a bilayer of GaSe-type Ga2SSe (S-Ga-Ga-Se from the bottom) on H-MoTe2 in AbA CaaC stacking, sites lettered from the bottom, anions in capitals, strained to a common lattice by r²SCAN+rVV10 (remark: not checked against measurements) → energy relative to AbA BccB stacking 9.87 meV per unit cell, vertical distance between the nearest atomic planes of adjacent layers 3.432 Å, electrostatic potential offset between vacuum plateaus (top minus bottom) 276.1 mV, interlayer shear mode (SM) frequency for rigid layers 12.6 1/cm, out-of-plane rigid-layer mode frequency 24.6 1/cm, bottom-to-top interlayer electron transfer Δn -1.24 ×10¹² cm⁻²